Simulation summary

MS-B86bl predicts that ruthenium on the iridium site in IrMgNbNi (space group F-43m, cubic) (on 1 of 8 sublattice sites) has a D(E) averaged from about 0.4 eV below to about 0.4 eV above EF of 0.825 states/eV per atom. r²SCAN+D3(BJ) predicts that Mo3S6Se2V (space group Imm2, orthorhombic) (remark: doubtful) has a D(E) averaged from about 0.4 eV below to about 0.4 eV above EF of 0.283 states/eV per atom. LDA gives In substituting for Sn in U2Ir2Sn (space group P4/mbm) (25% In) a D(E) averaged from about 0.4 eV below to about 0.4 eV above EF of 2.276 states/eV per atom, an electron spin polarization in an energy window around EF of 35.52 % and a maximum atom-resolved spin moment of 0.724 μB. r²SCAN+SOC predicts that the neutral zirconium vacancy (next to 4 In and 8 Zr) in HfInZr6 (space group P4/mmm, tetragonal) (32-atom simulation cell) has a D(E) averaged from about 0.4 eV below to about 0.4 eV above EF of 1.140 states/eV per atom. r²SCAN+SOC predicts that AgBa2Ge3Zn4 (space group P-4m2, tetragonal) has a D(E) averaged from about 0.4 eV below to about 0.4 eV above EF of 0.321 states/eV per atom. r2SCAN gives the neutral indium vacancy in InIr7 (space group Fm-3m, cubic) (32-atom simulation cell) (remark: doubtful) a D(E) averaged from about 0.4 eV below to about 0.4 eV above EF of 0.801 states/eV per atom. HSE06 predicts that arsenic on the germanium site in Cu4Ge2Mn3 (space group P-62m, hexagonal) (on 1 of 6 sublattice sites) has a D(E) averaged from about 0.4 eV below to about 0.4 eV above EF of 0.219 states/eV per atom, an electron spin polarization in an energy window around EF of -1.92 % and a maximum atom-resolved spin moment of 3.946 μB. r2SCAN predicts that ordered Ta0.75Nb0.25W2 (space group P3m1, trigonal) has a D(E) averaged from about 0.4 eV below to about 0.4 eV above EF of 0.482 states/eV per atom. HSE06 predicts that Co3U (space group C2/m, monoclinic) has a D(E) averaged from about 0.4 eV below to about 0.4 eV above EF of 0.760 states/eV per atom. v2-sregTM predicts that bismuth on the tin site in cubic inverse perovskite Ba3NSn (on 1 of 8 sublattice sites) has a D(E) averaged from about 0.4 eV below to about 0.4 eV above EF of 1.138 states/eV per atom. HSEsol predicts that aluminum on the gallium site in AsBaGaRh2 (space group I4mm, tetragonal) (on 1 of 5 sublattice sites) has a D(E) averaged from about 0.4 eV below to about 0.4 eV above EF of 0.235 states/eV per atom. r2SCAN predicts that the neutral lanthanum vacancy in La6O12Sn (space group R-3, rhombohedral) (38-atom simulation cell) has a D(E) averaged from about 0.4 eV below to about 0.4 eV above EF of 1.033 states/eV per atom. HSE06 gives platinum on the gold site in AuBaCu (space group P-6m2, hexagonal) (on 1 of 8 sublattice sites) (remark: doubtful) a D(E) averaged from about 0.4 eV below to about 0.4 eV above EF of 0.303 states/eV per atom. r²SCAN+SOC predicts that a neutral Y vacancy in LaYAuSi3 (space group Fmmm) (24-atom cell) has a D(E) averaged from about 0.4 eV below to about 0.4 eV above EF of 0.357 states/eV per atom. PBEsol gives aluminum on the platinum site in A15 Mo3Pt (on 1 of 8 sublattice sites) a D(E) averaged from about 0.4 eV below to about 0.4 eV above EF of 0.914 states/eV per atom. r2SCAN gives Fe3VZr2 (space group R-3m, rhombohedral) (remark: doubtful) a D(E) averaged from about 0.4 eV below to about 0.4 eV above EF of 0.779 states/eV per atom, an electron spin polarization in an energy window around EF of 19.64 % and a maximum atom-resolved spin moment of 2.447 μB.